DFT results

| Formula | Space group | Case | Functional | Remark | Result |
|---|---|---|---|---|---|
| amorphous indium gallium zinc oxide with an atomic ratio of In:Ga:Zn = 3:2:1 | - | O atom (bonded to 1 In, 1 Ga and 1 Zn at 1.82 to 2.13 Å), defect-free, quenched sample 8 | r2SCAN with semicore states | such values missed their lab check; a learned potential made the glass | ¹⁷O NMR quadrupolar coupling parameter C_Q 3.22 MHz |
| antiparallel bilayer of Bi2Te3 sliding from AbCaB CbAcB to AbCaB AcBaC stacking | - | sites lettered from the bottom, anions in capitals | r2SCAN+rVV10 | this method missed its lab check | shear domain wall width (Frenkel-Kontorova model) 3.55 nm |
| GaSb | F-43m, No. 216 | struck Sb lattice atom, bonded to 4 Ga, 144-atom cell at 0 K, kicked along [0.32 -0.48 1], 26° from pointing at a bonded neighbour, on a line that passes 1.2 Å from the Ga atom 2.4 Å ahead, one trajectory after a recoil of 11.9 eV | r2SCAN molecular dynamics | - | E_pot(t = 7.81 fs) − E_pot(perfect crystal) 0.61 eV; E_pot(t = 10.47 fs) − E_pot(perfect crystal) 1.13 eV; E_pot(t = 16.02 fs) − E_pot(perfect crystal) 2.64 eV; E_pot(t = 25.61 fs) − E_pot(perfect crystal) 4.72 eV; E_pot(t = 33.56 fs) − E_pot(perfect crystal) 4.36 eV; E_pot(t = 52.68 fs) − E_pot(perfect crystal) 4.51 eV |
| extra germanium atom in sp² amorphous BN | - | charge +2, Fermi level at mid-gap, mean over cells' lowest sites | DD-PBE0 on r2SCAN geometries | not checked against measurements; the glass is a bond-switching model; the glass settled further in some cells | solution energy relative to an isolated Ge atom -3.16 eV |
| Ti impurity at the bcc W Σ5 (310)[001] symmetric tilt GB | - | substituting for W, 1.26 solute atoms per nm² | PBEsol + Landauer transport | the same calculation in r2SCAN missed its lab check on pure metals' clean boundaries; the solute hardly binds there; the solute's site lies off the boundary plane; may not be converged | increase in resistance-area product over the clean boundary 0.060 fΩ m²; RA 1.09 fΩ m²; mean electron reflectance 51.0 %; Landauer conductance per unit area 0.4668 ×10¹⁵ S/m² |
| Pt(111)/Pca2_1-Hf0.5Zr0.5O2(111)/Pt(111) junction in short circuit | - | 6 cation planes thick, ordered alloy, fcc Pt strained to fit the film, abrupt single-domain model, polarization counted from cubic fluorite, polarized from bottom to top, with one O vacancy just above cation plane 1 from the bottom (by its place in the cubic fluorite), on a site that is threefold in the bulk, one per 45 Å², neutral cell | r2SCAN+rVV10 | not checked against measurements; an electrode reconstructed; the vacancy moved to another sort of site, and these values are for that one | Bader electron transfer from the defect to the bottom electrode atoms 0.96; number of electrons accepted from the defect by the atoms of the top electrode itself, from Bader charge analysis 0.00 |
| gas-phase ligand exchange between HfH3Cl and AlH3 to form HfH4 and AlH2Cl | - | - | collision-limit rate theory on PBE0-D3(BJ)//ωB97X-D3(BJ) | not checked against measurements; no saddle was found, and the real rate may be far lower; the pair may be trapped as a complex | log10 rate constant (upper bound, cm3 molecule-1 s-1, 100 °C, high-P limit) -18.2; log10 rate constant (upper bound, cm3 molecule-1 s-1, 200 °C, high-P limit) -16.3; log10 rate constant (upper bound, cm3 molecule-1 s-1, 300 °C, high-P limit) -15.1; log10 rate constant (upper bound, cm3 molecule-1 s-1, 400 °C, high-P limit) -14.2 |
| HfO4Si | I41/amd, No. 141 | silicon-on-hafnium antisite neighboring hydrogen at an interstitial site, in its lowest form at each charge | r2SCAN | not checked against measurements | lowest principal value of the force dipole tensor at defect charge q = +1, Fermi level at the top of the valence band (positive when it dilates the crystal) -19.7 eV; intermediate principal double-force moment of the defect (elastic dipole, positive = expansive), charge +1, Fermi level at the top of the valence band -8.8 eV; P_max(q = +1, E_F = E_VBM), largest eigenvalue of the elastic dipole tensor (positive = expansion) 10.6 eV |
| hydroxylated monoclinic HfO2(-111), with 2.3 terminal OH and 2.3 bridging OH per nm² | - | Si atom (bonded to F and 3 C) of intact adsorbed SiMe3F, coverage 0.76 per nm² | HSE06 ΔSCF on r2SCAN+rVV10 geometries | its lab check passed, but had no case like this; at best metastable, as a reacted form is lower | E_B(Si 2p3/2) (adsorbate-free surface E_vac = 0, calibrated to one experimental line) 107.15 eV |
| (011)-twinned MnP-type NiSi with Ni replaced by Cu at the twin boundary | - | 3.01 solute atoms per nm² | r2SCAN + Landauer transport | this method missed its lab check on pure metals' clean boundaries; may not be converged | increase in resistance-area product over the clean boundary -0.1 fΩ m²; RA 1.74 fΩ m²; mean electron reflectance 49.5 %; Landauer conductance per unit area 0.2843 ×10¹⁵ S/m² |
| BaF2 (111) | - | reaction Ba* + 2 F* + 2 NH3(g) → Ba vacancy + BaF2(NH3)2(g) at a top Ba atom (originally bonded to 7 F), 1.48 nm² cell | HSE06-D3(BJ)//r2SCAN+rVV10 | not checked against measurements | overall reaction energy per removed atom 4.55 eV |
| amorphous InGaZnO4 with 6.9 OH per nm² | - | band of the bend of OH bonded to Ga and W (mixed with the W-F stretch of F bonded to W; the lower in wavenumber of 2 such; one mode per cell) at the reacting site after the step O-H* + WF6 → O-WF5* + HF, 1.2 nm² cell | PBEsol | not checked against measurements; one small patch, and a learned potential made the glass; the product may have lower forms | out-of-plane IR intensity per cell 50 km/mol |
| a-Ga2O3 | - | O atom (bonded to 3 Ga; 3.58 Å from the defect) at an O vacancy (charge +2; the missing O was bonded to 3 Ga; nearest metals Ga at 1.7 Å, Ga at 2.1 Å, Ga at 2.8 Å, Ga at 3.1 Å and Ga at 3.6 Å) | HSE06 on r2SCAN geometries | such values missed their lab check; a learned potential made the glass; includes a lasting rearrangement of the glass | ¹⁷O NMR quadrupolar coupling parameter C_Q 6.06 MHz |
| zinc-blende SeZn | - | tin-for-zinc substitution, net spin 0 μB at charge +2 and 1 μB at charge +1 | HSE06 + one-dimensional multiphonon theory | other routes probably dominate; such values missed their lab check badly, and real capture can be far faster | hole capture cross section by direct multiphonon emission at 300 K for the defect in charge state +1 8e-24 cm²; hole capture cross section by direct multiphonon emission at 450 K for the defect in charge state +1 2e-22 cm²; direct multiphonon rate coefficient for hole capture at T = 300 K into the defect with initial charge q = +1 9.8e-17 cm³/s; E_a of the hole-capture cross-section σ_p(T) around 300 K (initial charge state q = +1) 0.22 eV |
| first intermediate in the aqueous cleavage of the Si-F bond of Si(OH)3-F by water | - | 2 further explicit waters, in pure water, associative path; at this point: adduct | B3LYP-D4/C-PCM | - | Si(central)–F(leaving) bond length 1.700 angstrom |
| rock salt ZnO with La on 12.5% of the cation sites and compensating vacancies on 6.25% of the cation sites | - | stress-free, one quasi-random Zn39La6O48 cell | HSE06 on r2SCAN+rVV10 geometries | the same calculation in r2SCAN+rVV10 missed its lab check | relative energy with respect to the wurtzite phase 209.8 meV per formula unit |
| amorphous InZnO_x (In/Zn = 1/5) | - | Zn atom (bonded to 5 O; 3.14 Å from the defect) at interstitial H (charge -1; as H on metal; nearest metals In at 1.8 Å, Zn at 2.7 Å, In at 2.8 Å, Zn at 2.9 Å and Zn at 2.9 Å) | HSE06 on r2SCAN geometries | such values missed their lab check; a learned potential made the glass; usually not the lowest form at this charge; includes a lasting rearrangement of the glass | QCC C_Q for Zn-67 15.0 MHz |
| interstitial O near the interface of amorphous La2O3 on amorphous SiO2 | - | 5.3 Å into the amorphous La2O3 from interface 1, bonded to 3 La + 1 O at charge +2, bonded to 4 La at charge -2 | TASK | one site in one model; includes a wider rearrangement of the stack; the same calculation in HSE06 missed its lab check | disproportionation energy U_eff for 2 D^q → D^(q+1) + D^(q−1), q = 0 0.87 eV |
| a-Si:H (10% H, H12Si108 cell) | - | reaction Si-H + H2S → Si-SH + H2 of one molecule with one Si-H bond, at one 1.5 Å bond picked for a low transition state, with the attacked Si bonded to 1 H and 3 Si, and the leaving H to 1 Si, at the transition state | r2SCAN+rVV10 | a learned potential made the glass; the highest of 3 saddles; a higher saddle may lie on the way; the gap nearly closes, so one determinant may be unreliable | imaginary frequency (rest of the glass fixed) 181 cm-1; leaving-group distance d(Si–H_lg) at the attacked Si 3.53 angstrom; d(Si–S) between the attacked atom and the S from the molecule 2.89 angstrom; r(S_mol···H_transferred) 3.46 angstrom; interatomic distance from the departing H to the transferring H 0.75 angstrom |
| V_O defect in the interface region of SiO2 on Ge(001) | - | 0.4 Å into the Ge from interface 2, at a site bonded to 2 Ge, Fermi level at the VBM of Ge, against O2 molecules | HSE06 | one site in one model; not checked against measurements | ΔH_f (q = 0) 2.70 eV; ΔH_f (q = -1) 4.53 eV; ΔH_f (q = -2) 5.00 eV |
| cubic Sc2O3 | Ia-3 | Zr on Sc's site next to interstitial H, in its lowest form at each charge | r2SCAN | the pair may not be bound; not checked against measurements | relaxation volume of the defect with charge -2, electron chemical potential at the VBM 10.1 Å³; relaxation volume of the defect with charge -2, electron chemical potential at the CBM 7.5 Å³; biaxial strain coefficient of the defect formation energy ((001) plane, tensile positive), lowest value over all orientations, charge state -2, Fermi energy at the valence-band edge -132 meV/%; maximum dE_f/dε over defect orientations for biaxial tensile strain in the (001) plane, q = -2, E_F at the VBM -123 meV/%; dE_f/dε for uniaxial stress ∥ [110] (ε > 0 in tension, q = -2, E_F = E_VBM, min. over orientations) -69 meV/%; max. dE_f/dε over orientations (uniaxial stress ∥ [110], tensile ε > 0, q = -2, E_F = E_VBM) -24 meV/% |
| SiO2(101) (α-cristobalite) with 2.4 trimethylsiloxy groups and 2.4 OH per nm² | - | reaction O-H* + WF6 → O-WF5* + HF (first ligand exchange), 1.63 nm² cell | r2SCAN+rVV10 | - | TS bond length of the new H-F bond 1.09 angstrom; TS bond length of the new W-O bond 2.04 angstrom; TS bond length of the scissile O-H bond 1.29 angstrom; TS bond length of the scissile W-F bond 2.18 angstrom; saddle-point imaginary-mode frequency (lower bound) 436 cm-1 |
| nitrided SiO2/4H-SiC (polar faces) | - | interstitial H (charge +1; 1.1 Å into the amorphous SiO2 from the interface at the Si face (0001) of 4H-SiC; nearest its centre are H at 0.0 Å, C at 1.1 Å and H at 1.8 Å) in a stack | PBEsol on HSE06 geometries | atoms' shifts narrowly missed their lab check; one small model of the interface | C 1s ΔBE due to the defect (initial state, single atom, r = 1.1 Å from the defect centre) -0.07 eV; O 1s ΔBE due to the defect (initial state, single atom, r = 2.4 Å from the defect centre) 0.63 eV; mean defect-induced chemical shift of the silicon 2p binding energy (initial state, 2 atoms at 2.5 Å from the defect centre) 0.58 eV; C 1s ΔBE due to the defect (initial state, single atom, r = 2.7 Å from the defect centre) 1.59 eV; Si 2p ΔBE due to the defect (initial state, single atom, r = 2.8 Å from the defect centre) 1.09 eV; Si 2p ΔBE due to the defect (initial state, single atom, r = 3.1 Å from the defect centre) 0.41 eV |
| AlAs | F-43m, No. 216 | in shear on (111) along [-1-12], other stresses relaxed | r2SCAN | not checked against measurements; in r2SCAN an instability sets in before the peak | shear strain (engineering) at peak stress 31.5 % |